Calculated properties

cubic Y2O3 (Ia-3), F on O's site, charge -1 by DFT (r2SCAN) -> Bader charge of one Y atom 4.1 Å from the defect center 2.20 e, Bader charge of one O atom 4.1 Å from the defect center -1.48 e